| Compound | Case | Theory | Result |
|---|---|---|---|
| gaseous Y(NH2)(NEtMe)2 | name: amidobis(ethylmethylamido)yttrium | ωB97M-V//ωB97X-D3(BJ) | E(cation, rearranged minimum) − E(cation, neutral geometry) -0.62 eV |
| gaseous MnCp(CO)2(N2) | name: dicarbonyl(cyclopentadienyl)(dinitrogen)manganese | ωB97M-V//ωB97X-D3(BJ) | change in cation energy upon geometry optimization from the neutral structure -0.36 eV |